Simulation summary

According to LAK on r²SCAN geometries, an O atom (bonded to 1 Ga and 3 Zn at 1.89 to 2.17 Å) in glassy InGaZnO4 (pristine, quenched model 5) (remark: such values missed their lab check; a learned potential made the glass) has a ¹⁷O quadrupolar coupling constant C_Q of 4.26 MHz.